At the HSE06 level, a Mo_{Zn} center in zincite (ZnO) (charge +3, spin 1/2, about Cs symmetry, nucleus: O with 4 Zn at 1.94 to 1.98 Å, 4.02 Å from the atom with the most spin, mean of 2 alike) shows an isotropic hyperfine interaction with the oxygen-17 nucleus of -2.27 MHz, a ¹⁷O anisotropic HFCC A_aniso (A∥ = A_iso + 2A_aniso) of -0.52 MHz, a net spin within the atom's Voronoi cell of 0.002 electrons and a net p-electron spin within the atom's projector augmented-wave sphere of 0.002 electrons.

According to PBEsol, a lone Ta adatom on 1.5% biaxially compressed Rh(111) has a minimum adatom–Rh distance at the TS of the lowest-barrier hop of 2.27 Å, a vertical distance above the clean surface's outermost atom at the saddle of the minimum-barrier hop of 1.77 Å, a Bader charge at the transition state of the lowest-barrier hop of 1.03 e and an adatom spin moment magnitude (Hirshfeld) at the lowest-barrier hopping saddle point of 0.00 μB.

At the HSE06 on r²SCAN geometries level, an In atom (bonded to 6 O; 2.99 Å from the defect) at interstitial H (charge +1; as a hydroxyl; nearest metals Zn at 2.3 Å, In at 2.7 Å, Zn at 2.8 Å, In at 2.9 Å and Zn at 3.0 Å) in amorphous indium-zinc oxide (1:2 In:Zn) (remark: such values missed their lab check, which had only other elements; a learned potential made the glass; includes a lasting rearrangement of the glass) shows a ¹¹⁵In C_Q of -306 MHz.

At the ωB97M-V/SMD//B3LYP-D4 level, the aqueous-phase hydrolysis of the Si-O linkage by H3O⁺ in the SiF3-OSiH3 cluster representing SiO2 (2 extra explicit H2O, [etchant] = 1 M, associative pathway) (remark: this method missed its lab check; probably too high, as the hydronium must stay beside the bond) shows a gas-phase electronic contribution to the activation free energy at 25 °C of 126.8 kJ mol⁻¹, a continuum solvation contribution to the Gibbs energy of activation at 25 °C of -111.5 kJ mol⁻¹, a ZPE correction to the activation free energy at 25 °C of 0.2 kJ mol⁻¹, a thermal enthalpy part of the Gibbs energy barrier at 25 °C of -3.6 kJ mol⁻¹ and a contribution of the entropy of activation to ΔG‡ at 25 °C (−TΔS‡) of 56.3 kJ mol⁻¹.

According to harmonic transition-state theory on rev-vdW-DF2, Ni(CH2CHCH2)2* dissociation to Ni(CH2CHCH2)(CH2CHCH)* + H* on Ni-terminated δ-Ni2Si(100) (cell axes ordered b < a < c) (remark: this method missed its lab check on barriers) has a 200 °C forward rate constant, log10(k/s⁻¹) of 6.2, a 300 °C forward rate constant, log10(k/s⁻¹) of 7.4 and a 400 °C forward rate constant, log10(k/s⁻¹) of 8.2.

According to harmonic transition-state theory on RPBE//rev-vdW-DF2, the dissociation step Mo(NH3)(PF3)3(ad) → Mo(NH3)(PF3)2(ad) + PF3(ad) on β-Mo2N(001) with mixed Mo/N termination (remark: a lower path, on which other bonds change too, may exist; only an estimate, as no saddle converged) has a 200 °C forward rate constant, log10(k/s⁻¹) of 8.5, a 300 °C forward rate constant, log10(k/s⁻¹) of 9.2, a 400 °C forward rate constant, log10(k/s⁻¹) of 9.7 and a lg(k_rev/s⁻¹) at 300 °C, site-normalised, unit coverages of 8.8.

According to rev-vdW-DF2, an ordered monolayer of the carboxylic acid C9H18O2 (R-COOH → RCOO* + H*, R = octyl, H* on a surface anion) on bare MgO(100) (remark: this kind of calculation missed its lab check) has a surface coverage that minimizes the energy per molecule (out of 3.25, 3.79 and 4.55) of 4.55 molecules/nm².

At the RPBE//rev-vdW-DF2 level, Mo(CH2CHCH2)4 adsorbed on Mo(110) with an H precoverage of 11.4 nm⁻² (A = 1.75 nm²) (remark: the same calculation in rev-vdW-DF2 missed its lab check on clean surfaces) shows a chemisorption or physisorption energy (negative if bound) of 0.75 eV and a change in adsorption energy relative to the clean surface (positive = weaker binding) of 1.02 eV.

According to HISS, the N_{i}–S_{C} complex in 4H-SiC (P63mc) (hexagonal C site, spin moment 1 μB in charge state 0 and 0 μB in charge state -1, metastable in charge state -1) (remark: one charge is never the lowest (negative U); such values missed their lab check) has a Franck–Condon relaxation energy in charge state 0 after a vertical transition from charge state -1 of 0.54 eV, a mean number of phonons emitted (Huang–Rhys factor) on relaxing in charge state 0 from the charge -1 geometry of 8.9, an effective phonon frequency ħΩ for charge state 0 in the 0/-1 configuration coordinate diagram of 55 meV, a Franck–Condon relaxation energy in charge state -1 after a vertical transition from charge state 0 of 0.29 eV, a mean number of phonons emitted (Huang–Rhys factor) on relaxing in charge state -1 from the charge 0 geometry of 4.7 and an effective phonon frequency ħΩ for charge state -1 in the 0/-1 configuration coordinate diagram of 52 meV.

At the r²SCAN+rVV10 level, hydroxylated rutile SnO2(110) with 4.7 terminal and 4.7 bridging OH per nm², 0.8 OH per nm² of which were then replaced by Br (cell area 1.29 nm²) (remark: sensitive to the slab's thickness) shows a number of broken back bonds per cell of 0.

According to r2SCAN, a Zn atom (bonded to 4 O; 3.99 Å from the defect) at an O vacancy holding one H (charge +1; as H on metal; the missing O was bonded to 3 In; nearest metals In at 2.0 Å, In at 2.3 Å, In at 2.3 Å, Zn at 3.0 Å and In at 3.4 Å) in amorphous In-Zn oxide (In:Zn = 5:1) (remark: such values missed their lab check; a learned potential made the glass) has a nuclear quadrupole coupling constant C_Q of ⁶⁷Zn of 21.9 MHz and an electric field gradient asymmetry parameter of 0.72.

At the ωB97M-V//ωB97X-D3(BJ) level, the gas-phase dissociation MnCp(CO)2(N2)⁺ → MnCp(CO)2 + N2⁺ (remark: not checked against measurements; the double hybrid and the other functionals disagree; a ground state's spin is unsure) shows an E_diss at 0 K of 9.83 eV.

According to HSE06 on r²SCAN geometries, an O atom (bonded to 1 In and 2 Ga; 2.88 Å from the defect) at an O vacancy holding two H (charge +2; as one H on metal and a hydroxyl; the missing O was bonded to 2 Ga and 1 Zn; nearest metals Ga at 1.7 Å, Zn at 2.1 Å, Ga at 2.9 Å, Ga at 3.1 Å and Zn at 3.3 Å) in amorphous indium gallium zinc oxide with an atomic ratio of In:Ga:Zn = 1:2:1 (remark: such values missed their lab check; a learned potential made the glass; includes a lasting rearrangement of the glass) has a NQCC C_Q for ¹⁷O of 6.18 MHz.

At the r2SCAN level, N bound to the Si vacancy in tetragonal WSi2 (I4/mmm) (N with 1 Si and 4 W neighbors) (remark: not checked against measurements) shows a binding energy of interstitial nitrogen to the vacancy excluding ZPE (positive for attraction) of 1.80 eV and a vacancy trapping energy of interstitial nitrogen with zero-point correction (positive when trapping is favorable) of 1.84 eV.

According to RPBE at r²SCAN's lattice, the O_{i}–Ti_{Hf} complex in ferroelectric orthorhombic HfO2 (charge state +2, 3-fold coordinated O site, C1 symmetry) has a smallest bond length r(O–O) in the defect center of 1.462 Å and an O–O distance, 2nd shortest at the defect of 1.494 Å.

According to rev-vdW-DF2, the reaction Hf(NH3)I* → Hf(NH2)I* + H* on Hf/N-terminated HfN(100) (remark: this method missed its lab check; the barrier may be too low, as DFT didn't follow the whole path) has an activation energy (E_a) relative to the adsorbed reactant state of 0.40 eV.

At the LC-ωPBE-D3(BJ)/SMD//B3LYP-D4 level, the aqueous cleavage of the Si-C bond of Si(OH)-CH2 at a corner of the cage Si4(CH2)6, whose other corners bear H (a cluster model of SiC) by water (3 further explicit waters, in pure water, an alternative to the lowest path found, associative path) (remark: this method missed its lab check) shows a Gibbs free energy of activation ΔG‡ at 25 °C for the greatest climb from the reactants or any previously reached minimum of 223.0 kJ mol⁻¹.

According to PBE0-D3(BJ) on r²SCAN+rVV10 geometries, the reaction C=C + HCl → C(Cl)-CH of one molecule with one C=C bond in amorphous carbon hydrogenated to 36 at.% H (model composition C96H54) (at one 1.34 Å bond picked for a low transition state, with the attacked C bonded to 3 C, and the double bond's other C to 1 H and 2 C at angles of 110° and 126° to the bond) (remark: not checked against measurements; the glass is a bond-switching model) has an insertion energy of the intact molecule from the gas phase to a site beside the bond in the empty glass of -0.29 eV.

At the r²SCAN molecular dynamics level, the recoil ejection of O from the surface of initially bare cubic TaN(100), then modified (added O: 7.8 per nm²) (single recoil event of 11.1 eV, outermost O knocked outward at 0° to the surface normal, 2 O-Ta bonds to the substrate, 0.77 nm² supercell at 0 K) shows an E_⊥(O) at t = 4.75 fs of 9.75 eV, an E_⊥(O) at t = 10.06 fs of 6.86 eV, an E_⊥(O) at t = 15.41 fs of 4.53 eV, an E_⊥(O) at t = 23.36 fs of 2.89 eV, an E_⊥(O) at t = 32.78 fs of 2.09 eV and an E_⊥(O) at t = 43.34 fs of 1.64 eV.

According to r2SCAN, heavily doped GaAs (F-43m) with 1.56% substitution of As by P ([P] = 3.4×10²⁰ cm⁻³) (neutral dopants in a periodic supercell, undoped r2SCAN lattice parameters, without SOC) (remark: the same calculation in HSE06 missed its lab check) has a calculated doping-induced band gap change between the host-like band edges of 0.005 eV.

At the harmonic transition-state theory on r²SCAN+rVV10//rev-vdW-DF2 level, the reaction Rh(acac)2* → Rh(acac)* + acac* on Al/Rh-terminated RhAl(110) (acac: acetylacetonate) (remark: the same calculation in rev-vdW-DF2 missed its lab check on barriers; the barrier may be too low, as DFT didn't follow the whole path; the barrier may be far too high, as the path may not begin at the reactant's lowest pose) shows a 200 °C forward rate constant, log10(k/s⁻¹) of 3.5, a 300 °C forward rate constant, log10(k/s⁻¹) of 5.6, a 400 °C forward rate constant, log10(k/s⁻¹) of 7.1 and a lg(k_rev/s⁻¹) at 300 °C, site-normalised, unit coverages of 2.5.

At the DD-PBE0 level, an O vacancy holding one H in amorphous In-Ge oxide (In:Ge = 5:1) (mean over sites, Fermi level at the conduction band minimum, against ½O2 and ½H2) (remark: a learned potential made the glass; not checked against measurements) shows a formation energy in charge state +1 of 3.08 eV.

At the TASK level, a vacant O site near the interface of orthorhombic-phase Hf0.5Zr0.5O2(100) on amorphous Al2O3 (a-Al2O3 side, 2.3 Å from interface 1, site with 3 Al nearest neighbors) (remark: one site in one model; a metastable level in HSE06; the same calculation in HSE06 missed its lab check) shows an ε(+1/0) − E_VBM (orthorhombic Hf0.5Zr0.5O2) of 3.28 eV.

At the DD-RSH-CAM level, As on Cd's site in Mg3CdTe4 (P-43m) (an ordered alloy) (remark: this charge state isn't settled) shows a nearest-neighbor As-Te distance (charge state +2) of 2.69 Å and an As off-site displacement, q = +2 of 0.01 Å.

According to r²SCAN-D4//ωB97X-D3(BJ), the gas-phase protolysis Mo((CH3)3CN)2Cl2 + CH3OH → Mo((CH3)3CN)2(CH3O)Cl + HCl (remark: the same calculation in ωB97M-V missed its lab check on activation energies; the saddle lies below the separated products) has an enthalpic barrier at 298 K from infinitely separated reactants along the singlet reaction path of 18.7 kJ mol⁻¹.

According to DD-r²SCAN, Hg on In's site in bixbyite In2O3 (Ia-3) (on the In site with 6 O neighbours at a mean 2.19 Å, net spin 1 μB at charge 0 and 0 μB at charge -1) (remark: the host also self-traps holes; such values missed their lab check) has a 0 K emission peak width (FWHM) for capture of a VBM hole by the -1 charge state of 0.42 eV.

According to RPBE on r²SCAN geometries, Cr on Si's site in CoSi2 (Fm-3m) (remark: not checked against measurements) has a Cr impurity formation energy, referenced to bulk Cr and bulk Si of 0.61 eV.

According to r2SCAN, interstitial O at the interfaces of SiO2 with both polar surfaces of 4H-SiC (0.6 Å into the amorphous SiO2 from interface 2, the C face, (000-1), of 4H-SiC against SiO2, bonded to 1 C + 2 Si at charge +2, bonded to 2 Si at charge -2, Fermi level at the VBM of 4H-SiC, against O2 molecules) (remark: one site in one model; its depth differs with its charge; not checked against measurements) has a defect formation energy in charge state +2 of -1.15 eV.

According to r²SCAN with semicore states, an In atom (bonded to 6 O at 2.14 to 2.40 Å) in amorphous In-Zn oxide (In:Zn = 2:1) (defect-free, quenched sample 7) (remark: such values missed their lab check, which had only other elements; a learned potential made the glass) has a ¹¹⁵In C_Q of 189 MHz.

According to optB86b-vdW, a bilayer of α-In2Se3-type Ga2S3 (fourfold side down) sliding from AbBcA BaAcB to AbBcA CbBaC stacking (sites lettered from the bottom, anions in capitals) (remark: not checked against measurements) has a peak interlayer shear stress (out of AbBcA BaAcB stacking) of 322 MPa.

At the HSE06-D3(BJ)//r²SCAN+rVV10 level, the etch step (*Ge)GeI3 + H(g) → *Ge• + GeHI3(g) (H• breaking the last Ge-Ge back bond) on Ge(111):H (1 H per top Ge) (in-plane cell area of 1.25 nm²) (remark: not checked against measurements) shows an adsorption energy ΔE_ads of the unreacted species (more negative = more strongly bound) of -0.02 eV.

At the r2SCAN level, an O atom (bonded to 2 In and 1 Ga; 3.00 Å from the defect) at an O vacancy holding two H (charge +2; as one H on metal and a hydroxyl; the missing O was bonded to 3 In and 1 Ga; nearest metals In at 2.1 Å, In at 2.2 Å, Ga at 2.4 Å, In at 2.4 Å and Ga at 3.7 Å) in amorphous indium gallium zinc oxide with an atomic ratio of In:Ga:Zn = 3:2:1 (remark: not checked against measurements; a learned potential made the glass; without the cell's charged background, about 0.2 eV higher per unit of positive charge; with the core hole its sign may differ) shows an O 1s BE shift (initial state only) vs. mean O BE of the defect-free film of -0.16 eV and an initial-state contribution to the O 1s binding energy shift, referenced to the same atom with no defect present of 0.15 eV.